Calculated properties

Calculations on rocksalt CdO (+1.6% equibiaxial strain in (001)) with HISS yield a total energy per atom referenced to zero strain of 4.057 meV/atom and a mean biaxial stress (tension positive) of 3.035 GPa.

Calculations on La2Zn3Al [Cm] with HISS yield a volume per atom of 23.1 Å3/atom.

Calculations on Ga$_{2}$O$_{3}$ [P6$_{3}$/mmc] with PBEsol+D3(BJ) (remark: doubtful: it includes the strain energy of another functional's geometry) yield a formation enthalpy of -1.87 eV/atom. In the lab, Ga2O3 (β, C2/m) shows a formation enthalpy of -260.3 kcal/mol (298 K).

Calculations on ordered Sc$_{0.25}$In$_{0.75}$N [P$\bar{4}$3m] with MACE-MPA-0 (machine-learned potential) yield a volume per atom of 15.8 Å3/atom.

With DFT-PBEsol, we obtain for HgTl2ClF [I-4m2] (remark: doubtful: the cell and its end members may not have kept one structure) an E$_{mix}$ (ref. HgTl$_{2}$F$_{2}$ and HgTl$_{2}$Cl$_{2}$, both I4/mmm) of 90.01 meV/atom.

Calculations on Ti$_{2}$GaSn [I$\bar{4}$m2] with rSCAN yield a density of electronic states g(E) within roughly 0.2 eV on either side of the Fermi level of 0.606 states/eV per atom and an average electron speed at the Fermi level of 3.575 10⁵ m/s.

Calculations on Cu$_{2}$HgTiSSe$_{3}$ [Cm] with CAM-B3LYP yield a calculated minimum direct band gap of 3.872 eV.

With TASK, we obtain for Ba3BN3 [P4/mmm] an effective mass of electrons of 0.47 m_0.